Simulation summary

When a neutral V_H center in Cs4HClBr2 (P2/m, #10) (pure-element reservoirs, 32-atom supercell) is calculated with DFT-r2SCAN, the formation energy is 0.65 eV.
When a neutral O_i center in triclinic RhBi2 (24-atom host supercell, Bi-rich regime) is calculated with DFT-PBEsol, the formation energy is -0.52 eV.